At the PBE level, Ge2Hg3MgSe8 (No. 5) (+1.6% (001) biaxial strain) shows a calculated band gap of 0.50 eV.

At the PBEsol level, HfNb2O8Zr (No. 6) (+1.5% strain applied along the [001] axis) shows an energy relative to the unstrained cell of 1.072 meV/atom and a uniaxial stress, positive in tension of 2.459 GPa.

According to HSE06@PBE, S2Se4Sn3 (No. 8) has a calculated band gap of 1.18 eV.

At the r²SCAN level, CrN4Nb3 (No. 44) (at a pressure of 6 GPa) shows a density of states at the Fermi level of 0.339 states/eV per atom.

According to PBEsol, GeO3Sn (No. 221) has a volume of 12.9 Å³ per atom.

At the PBE+D3(BJ) level, β-ReCl4 (P2/c) (+1% uniaxial strain along [001]) shows a calculated band gap of 0.30 eV.

According to PBE+D3(BJ), MoReS2Se2 (No. 187) has a formation energy of -0.52 eV per atom.

According to PBE, CN4TiV4 (No. 156) has a formation energy of -0.99 eV per atom.

According to PBEsol, Au7Zn (No. 10) (+1.5% strain applied along the [010] axis) has a longest distance from Zn to its first shell of neighbours of 2.964 Å and a mean transverse strain of -0.624 %.

According to PBE, AsPtSr (No. 194) (-3.6% strain applied along the [1-100] axis) has a volume of 24.0 Å³ per atom.

At the MACE-MPA-0 (machine-learned potential) level, CdO5Zn4 (No. 8) (-1.6% (001) biaxial strain) shows an energy relative to the unstrained cell of 2.615 meV/atom and a mean in-plane stress, positive in tension of -1.982 GPa.

At the r²SCAN level, NbO9Sr3Ti2 (No. 123) (-4.5% (001) biaxial strain) (remark: doubtful) shows a density of states within about 0.4 eV of the Fermi level of 0.172 states/eV per atom.

According to HSE06@PBE, a sheet of GaSe has an electron affinity of 3.71 eV.

According to PBE, MoO5W (No. 107) has a volume of 17.9 Å³ per atom.

At the PBE level, HTi (No. 131) (at a pressure of 10 GPa) shows a density of states within about 0.2 eV of the Fermi level of 0.536 states/eV per atom and a mean Fermi velocity of 2.513 10⁵ m/s.

At the LDA level, Cu2O4SnZn (No. 164) (-0.5% (0001) biaxial strain) shows a density of states within about 0.2 eV of the Fermi level of 0.561 states/eV per atom.